First-principles data

SiSSe (#12) by HSE06+D3 -> theoretical largest energy gap near the Fermi level 3.400 eV, theoretical HOMO-LUMO energy gap ΔE$_{HL}$ 3.400 eV
indium gallium fluoride InGaF$_6$ (#148), (11-20) surface, 7.8 Å thick by HSE06 hybrid DFT -> electron affinity (EA) 5.73 eV